r2SCAN gives Se8Ti4Zr (R-3m) (remark: metallic, and in good metals electrons carry most of the heat) a B/G of 1.31, a vl of 4.58 km/s, a speed of sound (transverse waves) of 2.82 km/s, a Debye sound velocity vD of 3.11 km/s, a Debye temperature TD of 331 K and a minimum lattice thermal conductivity of 0.73 W/mK. r2SCAN predicts that Hf3IrCu2Al3 (P-62m) (remark: metallic, and in good metals electrons carry most of the heat) has a B/G of 1.94, a vl of 4.97 km/s, a speed of sound (transverse waves) of 2.74 km/s, a Debye sound velocity vD of 3.06 km/s, a Debye temperature TD of 358 K and a minimum lattice thermal conductivity of 0.90 W/mK. r2SCAN+rVV10 predicts that 3R-zirconium dichloride has a B/G of 1.58, a vl of 4.20 km/s, a speed of sound (transverse waves) of 2.46 km/s, a Debye sound velocity vD of 2.73 km/s, a Debye temperature TD of 292 K and a minimum lattice thermal conductivity of 0.66 W/mK. r2SCAN predicts that AlGeRu2 (P4/mmm) (remark: metallic, and in good metals electrons carry most of the heat) has a B/G of 1.99, a vl of 6.45 km/s, a speed of sound (transverse waves) of 3.54 km/s, a Debye sound velocity vD of 3.94 km/s, a Debye temperature TD of 496 K and a minimum lattice thermal conductivity of 1.3 W/mK. r2SCAN+rVV10 predicts that Sr2CaS3 (P-3m1) has a B/G of 1.50, a vl of 5.67 km/s, a speed of sound (transverse waves) of 3.37 km/s, a Debye sound velocity vD of 3.73 km/s, a Debye temperature TD of 377 K and a minimum lattice thermal conductivity of 0.79 W/mK. r2SCAN gives IrMo2V5 (I4/mmm) (remark: metallic, and in good metals electrons carry most of the heat) a B/G of 2.33, a vl of 6.36 km/s, a speed of sound (transverse waves) of 3.32 km/s, a Debye sound velocity vD of 3.72 km/s, a Debye temperature TD of 462 K and a minimum lattice thermal conductivity of 1.3 W/mK. r2SCAN predicts that HfSi4TiZr4 (P4/m) (remark: metallic, and in good metals electrons carry most of the heat) has a B/G of 1.41, a vl of 6.53 km/s, a speed of sound (transverse waves) of 3.94 km/s, a Debye sound velocity vD of 4.36 km/s, a Debye temperature TD of 494 K and a minimum lattice thermal conductivity of 1.2 W/mK. r2SCAN predicts that AgIn3La2Pd2Y (Amm2) (remark: metallic, and in good metals electrons carry most of the heat) has a B/G of 2.96, a vl of 3.79 km/s, a speed of sound (transverse waves) of 1.83 km/s, a Debye sound velocity vD of 2.06 km/s, a Debye temperature TD of 212 K and a minimum lattice thermal conductivity of 0.50 W/mK.